Computed values

Task: estimate the HSE06 result for CsNaRuF$_6$ (space group P312, #149).
Answer: calculated electronic band gap 2.51 eV

Q: What does r2SCAN give for ScPdSn$_4$ (space group I4/mcm, #140)?
A: The Sc 3d partial density of states at the Fermi level per eV per Sc atom is 0.67, the Pd 4d partial density of states at the Fermi level per eV per Pd atom is 0.21, the Sn 5s partial density of states at the Fermi level per eV per Sn atom is 0.034 and the Sn 5p partial density of states at the Fermi level per eV per Sn atom is 0.32.

Q: What does r2SCAN+U give for La$_4$Co$_3$O$_9$ (space group Pnma, #62)?
A: The electron effective mass m* is 1.90 m0.

Task: estimate the HSE06 result for Ra2NiPuO6 (space group Fm-3m).
Answer: largest unsigned sphere-projected magnetic moment among plutonium sites 2.37 μ_B, largest unsigned sphere-projected magnetic moment among nickel sites 1.67 μ_B and largest unsigned sphere-projected magnetic moment among oxygen sites 0.12 μ_B

Q: What does r2SCAN+U give for NiPtIrO$_6$ (space group P$\bar{3}$1c, #163)?
A: The average Bader charge of Ni is 1.44 e, the average Bader charge of Pt is 1.72 e, the average Bader charge of Ir is 2.18 e and the average Bader charge of O is -0.89 e.

Q: What does r2SCAN give for LaOsSi$_3$ (space group I4mm, #107)?
A: The Drude plasma frequency is 4.14 eV, the root mean square (RMS) electron velocity on the Fermi surface is 5.60 ×10⁵ m/s, the λ × ρ$_0$ is 17.6 ×10⁻¹⁶ Ω m², the plasma frequency along the direction where it is lowest is 3.66 eV, the largest intraband plasma frequency is 4.98 eV and the ρλ product along the best axis is 12.3 ×10⁻¹⁶ Ω m².

Task: estimate the r2SCAN+rVV10 result for C16H15CdClN2O2S (space group P-1, #2).
Answer: average Bader charge of N -1.39 e, average Bader charge of H 0.09 e, average Bader charge of Cd 1.29 e, average Bader charge of C 0.19 e, average Bader charge of O -1.20 e and average Bader charge of S 0.16 e

Task: estimate the r2SCAN result for Pd3AuSn6 (space group R-3m).
Answer: bulk modulus B$_0$ 92 GPa